{"compound": "Y₄AlGaSi₄", "space_group": "C2/m, #12", "method": "DFT (PBEsol)", "DOS within ~0.4 eV of E_F [states/eV per atom]": 0.486, "modulus of rigidity (Hill average) [GPa]": 59.71, "E_Hill [GPa]": 147.2, "highest zone-center phonon frequency of the computed cell [cm⁻¹]": 383.8, "mixing enthalpy with respect to Immm Y₂AlSi₂ and Immm Y₂GaSi₂ [meV/atom]": 1.255, "ν_VRH": 0.233}
{"compound": "RbIrTe₂", "space_group": "P6₃/mmc, #194", "method": "r2SCAN meta-GGA", "effective mass of electrons [m₀]": 0.26}
{"compound": "ZrCoNiZn", "space_group": "F-43m", "system": "-0.5% uniaxial strain along [111]", "method": "HSE06 hybrid DFT", "remark": "without LO-TO splitting", "highest phonon wavenumber at q = 0 (without LO–TO splitting) [cm⁻¹]": 235}
{"compound": "LiCa2SbO", "space_group": "P4/mmm", "method": "MACE-MPA-0 (machine-learned potential)", "modulus of rigidity (Hill average) [GPa]": 44.93, "E_Hill [GPa]": 106.8, "elastic stiffness constant C11 [GPa]": 110.0, "elastic stiffness constant C12 [GPa]": 33.65, "elastic stiffness constant C13 [GPa]": 34.28, "elastic stiffness constant C33 [GPa]": 91.71}
{"compound": "Zn₂SnGeN₄", "space_group": "I-4, #82", "system": "-0.5% [001] uniaxial strain", "method": "DFT (PBEsol)", "remark": "without LO-TO splitting", "highest phonon wavenumber at q = 0 (without LO–TO splitting) [cm⁻¹]": 698}
{"compound": "BaSrZr₂O₆", "space_group": "R3, #146", "method": "r2SCAN meta-GGA", "one-third of the trace of the high-frequency dielectric tensor": 3.849, "mean long-wavelength refractive index": 1.962, "double refraction (n_e − n_o)": -0.101}
{"compound": "MgAsO₃", "space_group": "R-3, #148", "method": "r2SCAN meta-GGA", "one-third of the trace of the high-frequency dielectric tensor": 4.997, "mean long-wavelength refractive index": 2.235, "double refraction (n_e − n_o)": -0.073}
{"compound": "BaAu₂SnSe₄", "space_group": "I222, #23", "method": "rSCAN", "remark": "doubtful: it includes the strain energy of another functional's geometry", "E_f [eV/atom]": -0.81}
{"compound": "SrAg₃Ga", "space_group": "I4mm, #107", "method": "r2SCAN meta-GGA", "DOS within ~0.2 eV of E_F [states/eV per atom]": 0.449, "modulus of rigidity (Hill average) [GPa]": 9.52, "E_Hill [GPa]": 27.15, "elastic stiffness constant C11 [GPa]": 97.31, "elastic stiffness constant C12 [GPa]": 27.74, "elastic stiffness constant C13 [GPa]": 58.03}
{"compound": "Hf2NbTiN4", "space_group": "Pmm2", "method": "optB86b-vdW", "remark": "doubtful: it includes the strain energy of another functional's geometry", "E_f [eV/atom]": -1.76}
{"compound": "bismuthinite (Bi2S3)", "space_group": "Pnma", "system": "+1.5% biaxial strain in the (100) plane", "method": "rVV10", "wavenumber of the lowest-lying optical phonon at the Brillouin zone centre (negative if imaginary) [cm⁻¹]": 14.44}
{"compound": "IrGaS", "space_group": "Pmn21", "method": "r2SCAN meta-GGA", "average volume per atom [Å3/atom]": 16.3}
{"compound": "kesterite AgCuZnSnSe₄", "method": "HSE12", "average volume per atom [Å3/atom]": 24.9}
{"compound": "Cu4S3O", "space_group": "I-42m", "method": "HSE06 hybrid DFT", "DOS within ~0.2 eV of E_F [states/eV per atom]": 0.332}
{"compound": "Sr₂ThLi₂S₅", "space_group": "C2/m, #12", "method": "MACE-MPA-0 (machine-learned potential)", "E_f [eV/atom]": -1.87}
{"compound": "Mo2AuC", "space_group": "R-3m", "system": "on the lattice of Nb2AuC", "method": "r2SCAN meta-GGA", "basal-plane ρλ [10⁻¹⁶ Ω m²]": 11.02, "ρλ along the c-axis [10⁻¹⁶ Ω m²]": 9.449}
{"compound": "K₂PbI₄", "space_group": "C2/m, #12", "system": "constrained to the Rb₂PbI₄ lattice", "method": "MN12-SX", "calculated minimum direct energy gap [eV]": 3.276}
{"compound": "LaNi₂As₂", "space_group": "I4/mmm, #139", "method": "DFT (PBEsol)", "DOS within ~0.2 eV of E_F [states/eV per atom]": 0.425}
{"compound": "MnCoPtNi", "space_group": "Pmmm", "system": "+1.5% biaxial strain in the (001) plane, other dimensions held", "method": "HSE06 hybrid DFT", "DOS within ~0.2 eV of E_F [states/eV per atom]": 0.262, "spin polarisation of the electronic states near the Fermi level [%]": -36.22, "maximum local spin moment [μB]": 4.262, "energy relative to the unstrained structure [meV/atom]": 5.732, "mean in-plane stress σ_∥ (positive = tensile) [GPa]": 4.388}
{"compound": "MoWO₅", "space_group": "Amm2, #38", "method": "MACE-MPA-0 (machine-learned potential)", "wavenumber of the lowest-lying optical phonon at the Brillouin zone centre (negative if imaginary) [cm⁻¹]": 69.47}
{"compound": "sodium tetraiodoaluminate (NaAlI₄)", "space_group": "I-4, #82", "system": "constrained to the CuAlI₄ lattice", "method": "N12", "wavenumber of the lowest-lying optical phonon at the Brillouin zone centre (negative if imaginary) [cm⁻¹]": 22.62, "one-third of the trace of the high-frequency dielectric tensor": 3.360, "mean long-wavelength refractive index": 1.833, "double refraction (n_e − n_o)": 0.017}
{"compound": "Rb₂Li₂PtO₄", "space_group": "C2/m, #12", "method": "DFT (PBEsol)", "calculated band-gap energy [eV]": 1.09}
{"compound": "TeSe2", "space_group": "C2", "method": "r²SCAN+D3(BJ)", "unit-cell edge length a [Å]": 7.646, "lattice parameter b [Å]": 4.274, "cell length c [Å]": 5.328, "theoretical density [g/cm3]": 5.447, "avg. NN distance r_NN [Å]": 2.481, "conventional unit-cell parameter β [°]": 91.12}
{"compound": "Au₃AgCu₂", "space_group": "P4/mmm, #123", "method": "DFT (PBEsol)", "wavenumber of the lowest-lying optical phonon at the Brillouin zone centre (negative if imaginary) [cm⁻¹]": 49.74}